HCOO adsorbed on Rh(211) by optB88-vdW//rev-vdW-DF2 (remark: the same calculation in rev-vdW-DF2 missed its lab check) -> E_form (ref. H2O(g), CH4(g), H2(g)) 0.56 eV
a-Ta2O5 with a surface OH coverage of 4.7 per nm², reaction O-H* + Mo(NMe2)4 → O-Mo(NMe2)3* + HNMe2 (with further changes of bonds; Mo(NMe2)4 = tetrakis(dimethylamido)molybdenum), slab cell with a surface area of 1.27 nm² by r2SCAN+rVV10 (remark: one patch of a glass that a learned potential made; the slab has a lower form) -> dTS(H–N) of the bond formed in the reaction 1.59 Å, dTS(Mo–O) of the bond formed in the reaction 2.27 Å, dTS(O–H) of the bond cleaved in the reaction 1.05 Å, dTS(Mo–N) of the bond cleaved in the reaction 2.16 Å, lower limit of the transition-state imaginary frequency 188 1/cm
short-circuited MIM structure (insulator: wurtzite GaN(0001), electrodes: RuAl(110)), 8 cation layers thick, CsCl-type RuAl strained to match the film, abrupt interfaces, single domain by LDA on r2SCAN+rVV10 geometries (remark: the same calculation in HSE06 missed its lab check; the electrode is strained by up to 7.6%; in GaN, electron barriers came out too high and hole barriers too low) -> EC − EF at the interface that the polarisation points away from 0.70 eV, electron SBH at the interface on the head side of the polarization vector 1.06 eV, φBp at the interface where P points from the electrode into the film 1.27 eV, hole barrier Φh at the interface with positive bound polarization charge 0.91 eV
pseudomorphic Ta overlayer on clean cubic TaN(100) by RPBE (remark: the same calculation in r2SCAN+rVV10 missed its lab check on wetting; depends on the slab's thickness, as the crystal is unstable; a soft, vacancy-free slab, unlike the real crystal; the slab's layers can slide, which moves energies by 0.2 eV) -> layer 1 addition energy per atom, relative to the equilibrium bulk metal (negative: wets) 0.74 eV, incremental formation energy per atom of layer 2 vs. unstrained bulk metal -0.10 eV, change in surface energy on adding the first monolayer, relative to the bulk metal 1.24 J m-2, binding energy per atom of the first monolayer relative to free atoms (positive = bound) 6.73 eV
AlN in the sodium chloride structure with Zn occupying 6.25% of the cation positions and 2.08% of the N positions left vacant to balance the charge, cell and ions relaxed to zero stress, single Al45Zn3N47 SQS cell by HSE06 on r2SCAN+rVV10 geometries (remark: not checked against measurements) -> valence band edge relative to the wurtzite VBM, with levels aligned at the anions 0.53 eV, CBM offset from the wurtzite phase with alignment at the anions -0.18 eV
zinc-blende GeSi (F-43m), Ba on Si's site by DFT-r2SCAN -> net atomic charge of Ba from Bader analysis, defect charge state 0 1.11 e, net atomic charge of Ba from Bader analysis, defect charge state -1 1.14 e, net atomic charge of Ba from Bader analysis, defect charge state -2 1.15 e
decomposition of chemisorbed or physisorbed TiH(NH) to surface-bound Ti(NH) and H on N/Ti-terminated TiN(100) by harmonic transition-state theory on rev-vdW-DF2 (remark: this method missed its lab check on barriers) -> lg(k_fwd/s⁻¹) at 200 °C -1.9, lg(k_fwd/s⁻¹) at 300 °C 0.8, lg(k_fwd/s⁻¹) at 400 °C 2.7, log10 of the backward rate constant in site⁻¹ s⁻¹ at 300 °C and unit coverages 10.3
GaN (P63mc), wurtzite structure, in shear on (11-22) along [11-2-3], other stresses relaxed by DFT-r2SCAN -> shear modulus G at small strain 128 GPa